{"compound": "tetragonal Ag₂FeCl₄", "space_group": "I4̄2m", "method": "PBEsol+DMFT at 600 K", "relative spectral weight of the magnetic ions at the poorer edge of that gap [%]": 4}